Formula & Symmetry & System & Method & HSE06 interlayer binding energy without van der Waals correction [meV Å⁻²] \\
\hline
ScAl2Se4 & P-3m1 & scheme: MBD-FI, parts: layers & HSE06 without dispersion (on r2SCAN+rVV10's structures) & -1.0 \\
O$_{3}$SSi$_{2}$ & C2/m, #12 & scheme: MBD-FI, parts: layers & HSE06 without dispersion (on r2SCAN+rVV10's structures) & -1.5 \\
B$_{2}$O$_{11}$Si$_{4}$ & C2/m, #12 & scheme: MBD-FI, parts: layers & HSE06 without dispersion (on r2SCAN+rVV10's structures) & -1.4 \\
3R-molybdenum disulfide & R3m, #160 & scheme: MBD-FI, parts: layers & HSE06 without dispersion (on r2SCAN+D4's structures) & -3.0 \\
Pb$_{5}$SSe$_{9}$Sn$_{5}$ & Cm, #8 & scheme: MBD-FI, parts: layers & the tool for HSE06 with many-body dispersion & 8.7 \\
As$_{2}$Ge$_{3}$Te$_{6}$ & P6$_{3}$mc, #186 & scheme: MBD-FI, parts: layers & the tool for HSE06 with many-body dispersion & 0.1 \\
lithium bicarbonate & P$\bar{1}$, #2 & scheme: MBD-FI, parts: layers & HSE06 without dispersion (on r2SCAN+rVV10's structures) & 46.9 \\
H$_{3}$LiO$_{6}$Sn$_{2}$ & Cm, #8 & scheme: MBD-FI, parts: layers & HSE06 without dispersion (on r2SCAN+rVV10's structures) & 52.5 \\
Ga$_{4}$In$_{10}$Se$_{21}$ & P31c, #159 & scheme: MBD-FI, parts: layers & HSE06 without dispersion (on r2SCAN+rVV10's structures) & 1.2 \\
Ga$_{2}$SeTe & R3m, #160 & scheme: MBD-FI, parts: layers & HSE06 without dispersion (on r2SCAN+D3's structures) & -1.2 \\